Si(110):H (1 H per top Si) + 4.8 HCl/nm², recoil ejection of SiHCl2 from the surface, 1.25 nm² cell, 0 K, initial velocity along the outward normal given to the whole SiHCl2 unit, which is anchored by 1 Si-Si bond and whose Si sits 1.91 Å below the top atom | r2SCAN molecular dynamics (remark: not checked against measurements; may be off, as the trajectory didn't conserve energy well) | estimated outward translational kinetic energy of emitted SiHCl2 far from the surface, given a recoil of 4.862 eV 0.19 eV